DFT results

Sb, (10-11)-cut slab, about 11 Å thick, with arsenic in place of the outermost antimony; DFT-PBE (remark: doubtful: a label or description may not fit the structure that was computed); distance from a replaced site to the nearest atom of the rest of the film: 2.815 Å
LiI, (001)-cut slab, about 15 Å thick, with copper in place of the outermost lithium; DFT-PBEsol (remark: doubtful); distance from a replaced site to the nearest atom of the rest of the film: 2.566 Å
Nb2As3P, (010)-cut slab, ~8 Å thick, indexed on the ordered crystal's axes, outermost As replaced by Bi; DFT-PBEsol (remark: doubtful: the cells may differ in a second way, such as a distortion that only some of them made, so their differences needn't come from the stated change); distance from a replaced site to the nearest atom of the rest of the film: 2.674 Å